Calculated properties

At the HSE06 level, ordered Ba0.5Ca0.5 (Fd-3m) (remark: doubtful) shows a DOS near EF (about ±0.2 eV) of 1.047 states/eV per atom and a mean magnitude of the group velocity on the Fermi surface of 2.258 10⁵ m/s. According to PBEsol, MgZnS2 (P-4m2) (-1% biaxial strain in the (001) plane) has a volume of 20.6 Å³ per atom. At the r2SCAN level, ZrMo2O8 (C2/c) (-1% strain applied along the [100] axis) shows a longest Mo bond length in the first coordination shell of 2.041 Å and an average transverse strain of 0.520 %. At the r2SCAN level, YScP2 (R-3m) (remark: without LO-TO splitting) shows a highest-frequency Γ mode without LO–TO splitting of 326 1/cm.